When a Mg dopant on a Ge site in alpha-quartz germania (charge +1, spin 3/2, about C2 symmetry, nucleus: Ge with 4 O at 1.72 to 1.82 Å, 1.82 Å from the atom with the most spin, mean of 2 alike) is calculated with DD-PBE0 on HSE06 geometries (remark: a lower, rearranged state exists; the ground state is unsure; the isotropic part lacks core polarization), the ⁷³Ge Fermi contact hyperfine interaction is 4.91 MHz and the ⁷³Ge dipolar hyperfine constant T (A∥ = a_iso + 2T) is 0.15 MHz.